First-principles data

r2SCAN+rVV10 predicts that an AgZn2BO4(010) slab in Pmn21 has a surface energy of 0.8 J m-2.
r²SCAN gives ordered Hf0.5Zr0.5Zn in Fm-3m a modulus of elasticity in shear of 53 GPa and a Young's modulus (Y) of 140 GPa.
r²SCAN gives NbNi12Ga3 in P4/mmm a formation energy of the most stable exchange antisite pair of 0.10 eV.
HSE06 predicts that barium lanthanum bismuth sulfide (BaLaBi2S6) in P21/c has a calculated E_g (direct) of 1.91 eV and a calculated electronic band gap E_g with SOC included of 1.01 eV.
an optimally tuned hybrid (PBE-based) predicts that AuSeO3 in P-1 has a tuned short-range Hartree–Fock exchange fraction of 40.2 % and a spread of the WF selected for tuning of 1.02 Å².
the study of a defect in HSE06 (with r2SCAN's lattice and size correction) gives Mn on Al's site in Ga3AlP4 in P-43m a depth of the defect donor level from the conduction band edge (HSE06 hybrid functional) of 2.19 eV, an E_A − E_VBM of the defect (HSE06) of 0.47 eV and a deepest defect transition level measured from the nearer of the VBM and CBM (HSE06) of 0.47 eV.
r²SCAN gives intermetallic SrAg2Al3 in P6/mmm an atomic volume of 20 Å3/atom.
r²SCAN predicts that Y2O2Te in I4/mmm (remark: no self-trapped carrier was found) has a self-trapping energy of the electron polaron of 0.00 eV.
r2SCAN+U+rVV10 gives PbNi(BO3)2 in R-3 an atomic volume of 10 Å3/atom.
r2SCAN, against HSE06's band edges predicts that Cl at an interstitial site (Cl_i) in iridium silicide (Ir3Si5) in P21/c has a defect donor level below the conduction band edge of 0.44 eV, an energy of the defect's acceptor level (E_VBM = 0) of 1.06 eV and an ionisation energy of the defect's deepest level with respect to the closer band edge of 0.44 eV.
the study of a defect (r2SCAN+rVV10, against HSE06's band edges) predicts that C at an interstitial site (C_i) in AsS in Pbcn has a mid-gap defect formation energy in the most favourable chemical-potential limit of 2.76 eV and an interstitial formation energy at mid-gap (elemental reference) of 2.76 eV.
r²SCAN predicts that ordered Hf0.5Ti2.5N2 in C2/m has a formation energy per atom of -1.6 eV/atom.
HSE06 gives ordered ZnSn0.5Ge0.5P2 in I-4 a calculated electronic band gap of 1.9 eV.
r²SCAN gives the (01-12) surface plane of potassium copper sulfide (K3CuS2) in R-3c a surface energy of 0.3 J m-2.
r²SCAN predicts that the (100) surface plane of zirconium tantalum carbide (ZrTa3C4) in I4/mmm has a surface energy of 1.7 J m-2.
r²SCAN predicts that ZrCO4 in I41/amd (without spin polarization) has a mass per unit volume of 4.92 g/cc and a crystal binding energy relative to isolated atoms of 6.55 eV/atom.
r²SCAN gives orthorhombic NiGe in Pnma a modulus of elasticity in shear of 71 GPa and a Young's modulus (Y) of 184 GPa.
r²SCAN gives intermetallic FePd2 in P-3m1 a net spin moment of 1.3 Bohr magnetons per atom.
r2SCAN+rVV10 gives B1 YBi (remark: metallic, and in good metals electrons carry most of the heat) a r²SCAN Wiedemann-Franz electronic thermal conductivity κ_el at 300 K of 28.00 W/m·K, a mean sound velocity (Debye average) of 2.35 km s⁻¹, a highest acoustic velocity v_max over all propagation directions of 4.30 km s⁻¹, a minimum acoustic velocity v_min over all propagation directions of 1.79 km s⁻¹, a longitudinal acoustic impedance of the polycrystalline aggregate of 29.6 MRayl and an amorphous limit of the lattice thermal conductivity at 300 K from the Cahill model of 0.44 W/m·K.
PBEsol predicts that iron aluminum silicide (Fe3Al2Si3) in P-1 has a net spin moment of 0.0 Bohr magnetons per atom.
r²SCAN gives the (100) surface plane of zirconium manganese silicide (ZrMnSi2) in Immm a surface energy of 1.8 J m-2.
HSE06 gives RhBO3 in R-3c an atomic volume of 9 Å3/atom.
r2SCAN+rVV10 gives hexagonal GeSb4Te7 (without spin polarization) a modulus of elasticity in shear of 22.7 GPa and a Young's modulus (Y) of 55.6 GPa.
r2SCAN+rVV10 gives intermetallic Ba2In2Bi3 in C2/m a modulus of elasticity in shear of 13 GPa and a Young's modulus (Y) of 35 GPa.
r²SCAN predicts that AuSi7O16 in C2 (remark: the magnetic order is undecided) has a net spin moment of 0.0 Bohr magnetons per atom.
r²SCAN gives calcium gallium nitride (Ca3Ga3N5) in P-1 a formation energy of the most stable exchange antisite pair of 1.60 eV.
B3LYP predicts that copper magnesium selenide (CuMg26Se27) in Fm-3m has a mass per unit volume of 4.13 g/cc and an energy relative to competing phases of 144 meV/atom.
HSE06 gives Li2Sn3(P2O7)2 in P-1 a calculated E_g (direct) of 4.31 eV, a calculated electronic band gap E_g with SOC included of 3.87 eV, a mass per unit volume of 3.46 g/cc and an energy relative to competing phases of 63 meV/atom.
vdW-DF-cx predicts that SbSiTe3 in R-3 has a net spin moment of 0.0 Bohr magnetons per atom.
r²SCAN gives the (100) surface plane of manganese oxide (MnO2) in I4/m a surface energy of 1.0 J m-2.
a learned potential, on slabs that it relaxed and DFT didn't gives MnBO3 in C2/c a ⟨γ⟩_Wulff (MLIP-relaxed slabs, not DFT-relaxed) of 0.83 J m-2, a percentage area of the dominant form in the equilibrium habit, from slabs optimised with a machine-learned interatomic potential and not DFT of 49 %, a Wulff shape flatness (MLIP-relaxed slabs, no DFT relaxation) of 1.7, an equilibrium crystal shape (ECS) elongation from MLFF-relaxed slabs without DFT relaxation of 1.08 and a sphericity Ψ of the Wulff construction from slabs optimized with a machine-learned interatomic potential and not with DFT of 0.798.
r²SCAN predicts that an intermetallic ThAu2Al2(101) slab in P4/nmm has an electron work function of 3.4 eV.